Simulation summary

Compound, Symmetry, System, Theory, Remark, Result
tetragonal CoIn2S4, I-4, -, MACE-MPA-0 (machine-learned potential), -, bulk modulus B 27 GPa
trigonal HfVSn2S8, P3m1, -0.5% biaxial strain parallel to (0001), MVS, -, DOS within ~0.4 eV of EF 0.232 states/eV per atom; degree of spin polarisation around EF 84.15 %; largest local magnetic moment (spin contribution) 1.250 μ_B
monoclinic Co3PdNi2, P2/m, -, PET-OMat-S (machine-learned potential), -, modulus of rigidity (Hill average) 86.49 GPa; polycrystalline Young's modulus (Hill) 223.6 GPa; Poisson's ratio from the Hill-averaged bulk and shear moduli 0.292; polycrystalline longitudinal sound velocity 5.580 km s⁻¹; polycrystalline transverse sound velocity 3.022 km s⁻¹; Debye temperature (elastic) 442.2 K
monoclinic InB5N3P3, Cm, -, DFT-PBEsol, -, calculated band gap Eg 0.00 eV
hexagonal Zn4InAlO7, P63/mmc, -, DFT-PBEsol, -, volume per atom 11.6 Å³ per atom
monoclinic ordered ZrI0.5Cl0.5Br2, Cm, "ordering with Cm symmetry, 33% of pairs unlike", HSE06+D3, -, volume per atom 34.4 Å³ per atom
tetragonal ErTiSi, P4/nmm, +2.4% biaxial strain parallel to (110), MACE-MPA-0 (machine-learned potential), -, strain energy 17.01 meV per atom; ⟨σ∥⟩ (tension positive) 5.311 GPa
orthorhombic Cr5Co3, Cmmm, -, mTASK, doubtful, DOS within ~0.2 eV of EF 0.606 states/eV per atom; degree of spin polarisation around EF 40.80 %; largest local magnetic moment (spin contribution) 3.069 μ_B
MnN, I4/mmm, -1% biaxial strain in the (100) plane, DFT (r2SCAN), -, net spin moment 0.00 Bohr magnetons per atom
Co4PdPt, Cm, -, MACE-MPA-0 (machine-learned potential), -, bulk modulus B 197 GPa
tetragonal MnInAl2, I4/mmm, -, DFT (LDA), -, net spin moment 0.44 Bohr magnetons per atom
orthorhombic Cd2SbPO6, Cmcm, -, hybrid DFT (HSE06), -, calculated band gap Eg 4.01 eV